| Formula | Symmetry | Theory | m*_DOS,e (n side) [mₑ] | Calculated smallest vertical gap relative to the band gap E_g [eV] |
|---|---|---|---|---|
| Mg2GaSbN4 | Pmn21, No. 31 | HSE06 with spin-orbit coupling | 0.23 | 0.00 |
| Ca3PN | Pm-3m, No. 221 | HSE06 with spin-orbit coupling | 0.67 | 0.00 |
| wurtzite-derived Mg2SbN3 | - | HSE06 with spin-orbit coupling | 0.27 | 0.00 |